DFT results

CdIn2O4 (I41/amd), Zr substituting for In, 1 in 8 by PET-OMAD-S (machine-learned potential) -> substitution energy -4.58 eV
ordered AlIn0.5Ga0.5O3 (#146), Zn(Ga) defect, 1 in 4 by GGA-PBEsol -> substitution energy 2.95 eV
D03 Cu3Al (Fm-3m), Co substituting for Cu (next to 4 Al and 4 Cu), 1 in 24 by LDA -> substitution energy -0.06 eV
LaYAl2O6 (R32), Bi substituting for Y, 1 in 4 by MACE-MPA-0 (machine-learned potential) -> substitution energy 6.16 eV